Simulation summary

Calculations on PdRhTi6 (Pm-3, no. 200) with MACE-MPA-0 (machine-learned potential) yield a bulk modulus K of 144 GPa.

With DFT-PBEsol, we obtain for Bi2Ba (C2/m, no. 12) a bulk modulus K of 32 GPa.

With N12, we obtain for InZnPS (R3m, no. 160) a bulk modulus K of 70 GPa.

With SevenNet-l3i5 (machine-learned potential), we obtain for Ni5V (F-43m, no. 216) a bulk modulus K of 176 GPa.

With DFT-r2SCAN, we obtain for PtRh5 (P-62m, no. 189) a bulk modulus K of 278 GPa.

With EAM (force field), we obtain for Fe3PdPt (I4mm, no. 107) a bulk modulus K of 179 GPa.

With MACE-MPA-0 (machine-learned potential), we obtain for IrLiGe2O6 (R3, no. 146) a bulk modulus K of 134 GPa.

Calculations on Os2SrO6 (P6_3/mcm, no. 193) with MACE-MPA-0 (machine-learned potential) yield a bulk modulus K of 84 GPa.

Calculations on Mg3CdPbO6 (R3m) with PET-OMat-S (machine-learned potential) yield a bulk modulus K of 82 GPa.

Calculations on BiAgRbCs (Ama2, no. 40) with PET-MAD-S 1.6 (machine-learned potential) yield a bulk modulus K of 15 GPa.

Calculations on V4ZnC2As (P-6m2) with PET-OMat-S (machine-learned potential) yield a bulk modulus K of 158 GPa.

Calculations on ScSeF (C2/m, no. 12) with SevenNet-0+D3(BJ) (machine-learned potential) yield a bulk modulus K of 66 GPa.

With MACE-MPA-0+D3(BJ) (machine-learned potential), we obtain for AlAgMg2Se4 (I-42m, no. 121) a bulk modulus K of 54 GPa.

Calculations on Ni2La3S6 (I4/mmm, no. 139) with PET-MAD-S 1.6 (machine-learned potential) yield a bulk modulus K of 75 GPa.

Calculations on Co2ZrLaGe2 (P-3m1, no. 164) with MACE-MPA-0 (machine-learned potential) yield a bulk modulus K of 105 GPa.

With SevenNet-0 (machine-learned potential), we obtain for Zr3Ge2SiN8 (R3m) a bulk modulus K of 208 GPa.

With DFT-PBEsol, we obtain for PbMgCs2 (Cmcm, no. 63) a bulk modulus K of 11 GPa.

Calculations on Bi2ZnMgPd8Mn4 (C2/m, no. 12) with DFT-r2SCAN yield a bulk modulus K of 113 GPa.

Calculations on MoV2Ti (Fm-3m, no. 225) with DFT (LDA) yield a bulk modulus K of 204 GPa.

With DFT-r2SCAN, we obtain for Co2B (P63/mmc) a bulk modulus K of 238 GPa.

With PET-OMAD-S (machine-learned potential), we obtain for aluminium (R-3m, no. 166) a bulk modulus K of 78 GPa. In experiments on Al (fcc, Fm-3m), the bulk modulus is 77 GPa.

Calculations on In2NiIr2Ti3Mg (Amm2, no. 38) with DFT-r2SCAN yield a bulk modulus K of 150 GPa.

With DFT-PBEsol, we obtain for Mn2Co4AlSi (R-3m) a bulk modulus K of 230 GPa.

Calculations on CaYPd5AsP (P4mm) with MACE-MPA-0 (machine-learned potential) yield a bulk modulus K of 104 GPa.